{"formula": "SiH4 adsorbed on amorphous SiO2 with 2.1 OSiMe3 and 2.1 OH per nm²", "case": "coverage 0.69 per nm², intact", "xc": "r2SCAN+rVV10", "remark": "distant slab atoms move, so it may depend on the cell's size; one small patch, and a learned potential made the glass; the surface is metastable, as it has a lower form", "d_min(Si_ads···O_surf), nonbonded [Å]": 3.01, "largest change in Si-H bond length on adsorption [Å]": 0.005}
{"formula": "β-phase Si3N4(0001) with 6.0 OH and 6.0 NH per square nanometre and SiF4 adsorbed on it", "case": "coverage 0.67 per nm², intact", "xc": "r2SCAN+rVV10", "remark": "the surface is metastable, as it has a lower form", "d_min(Si_ads···O_surf), nonbonded [Å]": 3.15, "largest change in Si-F bond length on adsorption [Å]": 0.012}